First-principles data

Calculations on As2Ba4GaKTe3(001) [P2_1/c] with r2SCAN+rVV10 yield a surface energy of 0.46 J/m². Calculations on the (100) surface of SrBeI4 [I41/amd] with r2SCAN+rVV10 yield a surface energy of 0.17 J/m². Experiment gives SiC (hexagonal, P63mc) a mean surface energy of 3 J/m². Calculations on beta-carborundum(100) with DFT-r2SCAN (remark: may be polar) yield a surface energy of 3.57 J/m². Calculations on Mg2N3Pa(10-1) [C2/m] with DFT-r2SCAN yield a surface energy of 0.90 J/m². Calculations on Fe2Pd5(201) [C2/c] with DFT-r2SCAN yield a surface energy of 1.58 J/m². Calculations on ClGaS(10-12) [P3c1] with r2SCAN+D4 yield a surface energy of 0.33 J/m². Calculations on the (0001) surface of KIn3Ta3WO12 [R-3m] with DFT-r2SCAN yield a surface energy of 0.92 J/m². With r2SCAN+rVV10, we obtain for the (0001) surface of Y2Zr2O6ClF [R3m] a surface energy of 0.26 J/m². With DFT-r2SCAN, we obtain for GeRu4SnTi2(103) [I4_1/amd] a surface energy of 2.45 J/m². With DFT-r2SCAN, we obtain for Co3FeGa2Ti2(210) [Pn-3m] a surface energy of 2.54 J/m². Calculations on spinel cadmium aluminum sulfide(210) [Fd-3m] with r2SCAN+rVV10 yield a surface energy of 0.84 J/m². Calculations on the (11-3) surface of ZrTi8O6 [P2/m] with DFT-r2SCAN yield a surface energy of 1.57 J/m². Calculations on the (120) surface of ZnBeSe2 [Pmc21] with DFT-r2SCAN yield a surface energy of 0.39 J/m². Calculations on the (001) surface of LaBiO3 [Pnma] with DFT-r2SCAN (remark: perhaps lowered by a distortion) yield a surface energy of 0.35 J/m². With DFT-r2SCAN, we obtain for Ir2O9Sr4Zr(10-10) [P321] a surface energy of 1.27 J/m². Calculations on AlFeMn2Zr2(111) [Cmcm] with DFT-r2SCAN yield a surface energy of 2.05 J/m². With r2SCAN+U, we obtain for the (001) surface of TiVO4(OH) [P21/c] a surface energy of 0.65 J/m². With r2SCAN+rVV10, we obtain for Bi3Mn2S7SbSe(31-1) [Cm] a surface energy of 0.51 J/m². With DFT-r2SCAN, we obtain for I5IrSn(10-1) [P2_1] a surface energy of 0.03 J/m². Calculations on Ge2Rh2Sm(112) [P4/nmm] with DFT-r2SCAN yield a surface energy of 1.31 J/m². Calculations on CeO4Th(10-13) [P-3m1] with r2SCAN+rVV10 yield a surface energy of 1.19 J/m². Calculations on the (10-2) surface of Zn2PtO4 [P2/c] with DFT-r2SCAN (remark: may be polar) yield a surface energy of 1.46 J/m². With r2SCAN+rVV10, we obtain for the (010) surface of Li3MgZnAl7Sb4Te8 [P1] a surface energy of 0.30 J/m². With DFT-PBEsol, we obtain for the (100) surface of Cd2ZnBeTe4 [Pc] a surface energy of 0.28 J/m². Calculations on the (22-1) surface of TaTe2I2 [C2/m] with r2SCAN+rVV10 yield a surface energy of 0.18 J/m². Calculations on BaO10V4(001) [C2/m] with DFT-r2SCAN yield a surface energy of 0.29 J/m². Calculations on N2SrZr(101) [P4/nmm] with DFT-r2SCAN yield a surface energy of 1.18 J/m². With r2SCAN+rVV10, we obtain for Bi2K6O(01-11) [R-3] a surface energy of 0.34 J/m². Calculations on I2NbTe2(100) [C2/m] with r2SCAN+rVV10 yield a surface energy of 0.22 J/m². With DFT-r2SCAN, we obtain for Co3CuInNb3Sn2(141) [Imm2] (no spin) (remark: may be polar) a surface energy of 2.23 J/m². Calculations on the (10-11) surface of YCu2 [P6/mmm] with DFT-r2SCAN yield a surface energy of 1.21 J/m². Calculations on Ca4Fe14O25(11-23) [R32] with r2SCAN+U yield a surface energy of 1.29 J/m².